{"compound": "Sr2FeH6", "space_group": "Fm-3m", "system": "(111) face, slab thickness = 12.9 Å", "method": "PBEsol", "remark": "doubtful", "surface energy [J/m²]": 0.54}